Simulation summary

## silicon carbodiimide nitride (Si2CN4) [Aea2], La_C center
HSE06 results
d_min(La–N), q = 0: 2.12 Å
lanthanum displacement from the lattice site in the 0 charge state: 1.83 Å
d_min(La–N), q = -1: 2.06 Å
lanthanum displacement from the lattice site in the -1 charge state: 1.73 Å
d_min(La–N), q = -2: 2.11 Å
lanthanum displacement from the lattice site in the -2 charge state: 1.83 Å